Calculations on K2Ni3Te4 (Fmmm) with DFT-PBE yield a mean atomic volume of 29.0 Å³ per atom.
With DFT-PBEsol, we obtain for O12Pb2Th5 (C2/m) a mean atomic volume of 16.0 Å³ per atom.